Calculated properties

Crystal  Symmetry  Method  Calculated band gap [eV]
Co2FeF8  Fmm2  r²SCAN+U  1.00